DFT results

| Formula | Symmetry | System | Functional | Remark | Result |
|---|---|---|---|---|---|
| MoTe2 | - | sheet, two layers, parallel, Te over Te | HSE | - | calculated minimum vertical band gap 1.611 eV |
| BiSbSe2Te | - | 2D form | r2SCAN+D3(BJ) | - | heat of formation -0.21 eV per atom |
| MoS2 | - | 2D form, bilayer, 180° twist, S above a hollow site | HSE | - | calculated minimum vertical band gap 2.382 eV |
| ZrTiSi2N4O2 | P1 | 1 + 1 superlattice | GGA-PBEsol | - | m_e* 2.54 mₑ |
| PtPdSi2 | P21/m | - | r2SCAN+rVV10 | doubtful: it includes the strain energy of another functional's geometry | heat of formation -0.62 eV per atom |
| trigonal W2SSe3 | P-3m1 | - | GFN1-xTB (tight binding) | - | average volume per atom 18.3 Å^3/atom |
| tetragonal SnTiLaNaO6 | P4mm | superlattice, 1/1 stacking | LDA | - | m_e* 0.63 mₑ |
| Ca4AsPO | P4/mmm | 2 + 2 superlattice | PW91 | doubtful: it includes the strain energy of another functional's geometry | heat of formation -1.83 eV per atom |
| trigonal NbTaC | P3m1 | - | GGA-PBE | - | heat of formation -0.61 eV per atom |
| trigonal WNbS2Te2 | P3m1 | - | PBE+D3(BJ) | - | lattice parameter a 3.391 angstrom; lattice parameter c 12.75 angstrom; D_calc 7.793 g/cm³; mean NN distance 2.547 angstrom; average distance from S to its 3 nearest neighbors 2.441 angstrom |
| trigonal Zn2MgCdS4 | P3m1 | - | GGA-PBEsol | - | directionally averaged hole effective mass (harmonic mean) 0.513 mₑ |
| GeSb2Te4 | - | 2D form, bilayer, parallel stacking, Te over Te | LDA | doubtful | work function φ 4.43 eV |